Simulation summary

According to PBEsol ΔSCF on r²SCAN geometries, the point defect Sn_In in zincblende indium monophosphide (F-43m) (charge +1, atom: P with 1 Sn at 2.53 Å and 3 In at 2.60 Å, 2.5 Å from the defect) (remark: such values missed their lab check, which had only other elements; one k-point can split like atoms by about 0.3 eV) has a P 2p binding energy shift with respect to the pristine bulk of 0.54 eV.
At the PBEsol ΔSCF on r²SCAN geometries level, the P_C–F_C pair in 4H-carborundum (4H polytype, charge +2, on the C site with 4 Si at 1.89 Å, atom: P with 4 Si at 2.16 to 2.22 Å, part of the defect) (remark: such values missed their lab check, which had only other elements) shows a P 2p BE shift referenced to the phosphorus-on-silicon defect with charge +1 of -2.38 eV.